Computed values

According to r2SCAN+U, monoclinic Na3FeO3 (P2_1/c, no. 14) (for T = 300 K) has a lattice thermal conductivity κ_L of an individual 100 nm crystallite along the a axis of 2.7 W m-1 K-1, a κ_L ∥ b (within one 100 nm grain) of 1.9 W m-1 K-1 and a κ_L ∥ c (within one 100 nm grain) of 3.0 W m-1 K-1.